1. SrFeSi (space group P4/nmm): r²SCAN+rVV10 ΔEf -0.3 eV atom⁻¹